Calculated properties

NbWS4 (P2/m) / HSE06+D3(BJ) (remark: doubtful: the cell and its end members may not have kept one structure) / energy of mixing from NbS2 and WS2 in the P-3m1 structure 0.565 meV/atom